When F⁻-assisted H2O2 oxidation of the Si–H bond in Si(SiH3)2(OH)-H in water (Si cluster model) (3 more H2O in the explicit shell, preassociated etchant at 1 mol/L, alternative to the lowest route, oxidation via several elementary steps) is calculated with ωB97M-V/C-PCM//B3LYP-D4 (remark: this method missed its lab check; probably too high, as this functional overestimates saddles with a long O-O bond), the ΔG‡ at 25 °C (maximum rise in G from the reactants or any prior minimum) is 98.2 kJ mol⁻¹. We ran PBEsol ΔSCF on r2SCAN geometries on a substitutional Te impurity at the P site next to a P-site vacancy in 3C-GaP (charge 0, atom: P with 4 Ga at 2.34 to 2.36 Å, 3.9 Å from the defect) (remark: such values missed their lab check, which had only other elements; one k-point can split like atoms by about 0.3 eV) and found that its ΔBE(P 2p) vs. defect-free bulk is -0.18 eV. We ran DFT (PBEsol) on anti-site disordering in AuAl2 (Fm-3m, #225) (degree of long-range order η = 0.00, 1 for perfect order, 0 for a random alloy) (remark: the lattice partly rebuilt itself on relaxing; a cell changed shape, which a film might not allow; not fully relaxed) and found that its shortest Au–Au distance is 2.73 angstrom, its d_min(Au–Al) is 2.42 angstrom and its shortest Al–Al distance is 2.56 angstrom. When vacancy-mediated Co diffusion in Ru2Al3 (I4/mmm, #139) (occupying the Ru lattice site, associated with a missing Ru atom) is calculated with PBEsol on r2SCAN geometries (remark: not checked against measurements; an upper bound; activation energies built on it missed their lab check), the migration barrier within the (001) plane is 3.20 eV, the Em (3D), upper bound is 5.96 eV and the peak energy of the highest impurity–vacancy exchange step, measured from the most strongly bound impurity–vacancy pair is 2.89 eV. When substitutional S next to O in an interstitial position in diamond-cubic Ge (Fd-3m, #227) (at the measured lattice, charge +1, spin 1/2, about C1 symmetry, nucleus: Ge with 4 Ge at 2.44 to 2.45 Å, 6.08 Å from the atom with the most spin) is calculated with DD-PBE0 on HSE06 geometries, the integrated spin magnetization in the atom's Voronoi volume is 0.022 electrons. We ran r2SCAN+rVV10 on bare GaAs(110) following bromine adsorption, 1.5 × 10¹⁴ cm⁻² Br added (1.35 nm² surface cell) (remark: from a provisional projection) and found that its mean ICOHP of the intact Ga–As back bonds before modification, for surface Ga bonded to 1 Br of the added atoms is -5.45 eV and its ⟨ICOHP⟩ of intact Ga–As backbonds, after modification, surface Ga with 1 added Br is -4.74 eV. We ran r2SCAN meta-GGA on an ordered alloy with Cu substituting for 1 of 8 Ti atoms in TiN (Fm-3m, #225) (cell formula Ti7CuN8, SG R3m, charge 0, tensile axis [100], other σij = 0) (remark: the cell distorts with no load, and only one orientation of that was followed) and found that its d(Cu–N) of the most stretched bond at tensile strain ε = 8.8% is 2.939 angstrom, its d(Cu–N) of the most stretched bond at tensile strain ε = 9.4% is 2.968 angstrom and its d(Cu–N) of the most stretched bond at tensile strain ε = 10% is 2.987 angstrom. We ran RPBE on Cu diffusion along the Σ7 (21-30)[0001] symmetric tilt grain boundary in hcp Ru (remark: the same calculation in r2SCAN missed its lab check) and found that its migration energy of the substitutional copper–ruthenium vacancy complex along [4-510] is 2.32 eV and its Cu interstitial(cy) migration barrier along [0001] is 1.20 eV.